DFT results

crystal; symmetry; system; method; remark; result
rhombohedral cesium nickel fluoride; #160; Sb-for-Ni substitution (site 1 of 2), 1-in-6 replacement; r²SCAN; -; energy of substitution 2.28 eV
Ba4PtO6; R-3c; neutral O vacancy, 44-atom cell; evGW@r2SCAN; -; "calculated largest gap near EF 3.040 eV; calculated E_gap (HOMO-LUMO) 3.040 eV"
cubic NbFeCo₄; #216; neutral Fe-on-Nb antisite defect, 24-atom supercell, referenced to the pure elements; PBEsol; -; defect formation enthalpy ΔHf 1.79 eV
rhombohedral Hf₂AsP; #160; Sc-for-Hf substitution (site 2 of 2), 1-in-26 replacement; r²SCAN; -; energy of substitution -0.43 eV
tetragonal HoAu₂; #139; (001) face, 4.5 Å slab; PBEsol+U; -; net spin moment 1.14 μ_B/atom
trigonal YbAl₂Ge₂; #164; -; r²SCAN; doubtful; D(E) averaged from about 0.2 eV below to about 0.2 eV above EF 1.744 states/eV per atom
Zn3SSeTe; Imm2; -; HSEsol; -; calculated direct band gap 1.908 eV
orthorhombic Sc₅PBi₂As₂; #44; -; PBEsol; -; heat of formation -1.09 eV per atom